## C$_{12}$H$_{10}$Li$_{2}$N$_{4}$O$_{10}$ [P2$_{1}$/m, no. 11]
r²SCAN+rVV10 shifted to the HSE06 gap results
E$_{onset}$ (direct absorption, α = 1/μm): 4.13 eV
calculated offset of the absorption onset above the band gap: 0.21 eV
E$_{onset}$ (direct absorption, α = 10/μm): 5.01 eV
direct absorption coefficient at 589 nm: 0.00 per μm
theoretical maximum power conversion efficiency of a 0.5 μm thick solar cell from direct absorption: 0.0 %